| crystal | space group | system | method | remark | result |
|---|---|---|---|---|---|
| the gas-phase dissociation Hguan → guan + H | - | parent molecule: N,N'-diisopropyl-N'',N''-dimethylguanidine, guan: the neutral radical of the N,N'-diisopropyl-2-dimethylamidoguanidinato ligand | B2GP-PLYP-D3(BJ)//ωB97X-D3(BJ) | not checked against measurements | 0 K bond dissociation energy 4.15 eV |
| non-crystalline Ga-Zn oxide of metal composition Ga:Zn = 1:1 | - | O atom (bonded to 2 Ga and 1 Zn; 3.07 Å from the defect) at interstitial H (charge -1; as H on metal; nearest metals Zn at 1.6 Å, Ga at 2.2 Å, Ga at 2.4 Å, Ga at 2.9 Å and Ga at 3.0 Å) | DFT (r2SCAN) | such values missed their lab check; a learned potential made the glass; usually not the lowest form at this charge | ¹⁷O quadrupolar coupling constant C_Q 5.49 MHz; asymmetry ηQ of the quadrupole coupling tensor 0.25 |
| the gas-phase dissociative ionization e⁻ + TaF5(CO) → TaF4(CO)⁺ + F + 2 e⁻ | - | - | r2SCAN-D4//ωB97X-D3(BJ) | not checked against measurements | thermodynamic threshold energy at 0 K 13.23 eV |
| β-Si₃N₄(0001) surface with 6.0 NH₂ and 6.0 NH groups per nm² | - | etch step (*N)2SiF2 + NH3(g) → (*N)SiF2(NH2) + *NH (NH3 breaking the Si-N back bond; once the site has reacted with 1 HF; the site also has a dative bond to *NH2), 1.50 nm² cell | ωB97M-V//r2SCAN+rVV10 with a CCSD(T) cluster correction | not checked against measurements | reactant adsorption energy before reaction (negative means binding) -0.42 eV |
| amorphous In-Zn oxide (In:Zn = 2:1) | - | O atom (bonded to 3 In and 1 Zn at 2.03 to 2.16 Å), defect-free, quenched sample 1 | r2SCAN with semicore states | such values missed their lab check; a learned potential made the glass; the sign means little, as η is near 1 | ¹⁷O quadrupolar coupling constant C_Q 2.99 MHz |
| amorphous In-Ga-Zn oxide (In:Ga:Zn = 2:1:2) | - | In atom (neighbours O at 2.00, 2.05, 2.08 and 2.10 Å; nearest metal Ga at 3.39 Å; 3.41 Å from the defect) at interstitial H (charge 0; as H on metal; nearest metals Zn at 1.7 Å, Ga at 3.0 Å, Zn at 3.4 Å, In at 3.4 Å and In at 3.5 Å) | HSE06 on r2SCAN geometries | a learned potential made the glass; the structure isn't a minimum in HSE06; this form is never the stable one in HSE06 | atomic s spin population ρs in the PAW sphere -0.001 electrons; p-projected spin density integrated over the atomic PAW sphere -0.001 electrons; d component of the site-projected spin magnetisation (PAW sphere) 0.000 electrons |
| baddeleyite-type hafnium dioxide | - | S_{O} center, on the O site with 3 Hf neighbours at a mean 2.08 Å, net spin 0 μB at charge +2 and 1 μB at charge +1 | hybrid DFT (HSE06) | it has rearranged away from the named sites; one charge is never the lowest (negative U); the host also self-traps holes; such energies were too low in their lab check | vertical emission energy for recombination of a valence band hole with the defect in charge state +1 0.16 eV; Franck-Condon photoionization energy for hole release from charge +2 4.79 eV |
| Al | Fm-3m | cleavage through a sheet of Cd on Al sites in the (111) plane, 3.63 Cd per nm² or 1 per 4 primitive cells of the plane, neutral cell, cut between atomic planes 2.30 Å apart | r2SCAN+rVV10 on r2SCAN geometries | the same calculation in r2SCAN missed its lab check | change in relaxed work of separation per Cd atom (bulk-to-surface segregation energy, negative if embrittling) -0.63 eV; relative change in relaxed W_sep vs. the pure crystal -16.7 % |
| clean TiN(100) surface | - | bis(ethylcyclopentadienyl)ruthenium adsorbed on a full inhibitor layer of hexanethiol (bound by HexSH → C6H13S* + ½ H2; 5.6 per nm²), less one molecule per cell,, 1.78 nm² cell, gas at 10 Pa | transition-state theory on r2SCAN+rVV10 | not checked against measurements; with estimated vibrations | log10 θ_mol,eq (fractional, non-reactive) at 250 °C -8.3 |
| Ru dissolved interstitially in a-SiCN:H with 21% H | - | Fermi level at mid-gap | r2SCAN+rVV10 on r2SCAN geometries | not checked against measurements; the glass is a bond-switching model; the guest binds to a flaw of the glass in some cells | thermodynamically stable charge state 0.00 e |
| AlMe2Cl adsorbed on Si0.5Ge0.5(100)-(2×1), with one H on each dimer atom | - | coverage 0.82 per nm², intact | ωB97M-V//r2SCAN+rVV10 | not checked against measurements; one random arrangement of the alloy; counts from the monomer, though the vapour can be largely dimers | ΔE_ads (negative means binding) -0.70 eV |
| Si(100)-(2×1), with one H on each dimer atom | - | reacted Cl2 (split into 2 × Cl (on Si)), coverage 0.85 per nm² | r2SCAN on r2SCAN+rVV10 geometries | other products may be lower | change in the vacuum energy level from the adsorbate-free to the adsorbate-covered surface 0.34 eV |